Simulation summary

formula & case & method & remark & result \\
\hline
amorphous indium gallium oxide (In:Ga = 1:5 in atomic ratio) with interstitial oxygen & at a site where it rests at charge 0 as a peroxide ion, with O bonded to Ga at 1.95 Å, Ga at 1.98 Å, and O bonded to Ga at 1.92 Å, In at 2.58 Å, Fermi level at the conduction band minimum, against ½O2 & HSE06 (relaxed in HSE06) & a learned potential made the glass; not checked against measurements, and a related check on crystals missed; one site in one model & formation energy (charge 0) 1.21 eV; formation energy (charge -1) -0.20 eV; formation energy (charge -2) -1.98 eV \\
bare W(100) & one impact of a neutral 15 eV He atom, incident along the normal, on a line that passes 0.53 Å from W at the top and 1.73 Å from W 1.5 Å below the top, slab at 0 K & r2SCAN molecular dynamics & not checked against measurements; one trajectory, not a mean & number of the slab's bonds left broken 0.00 \\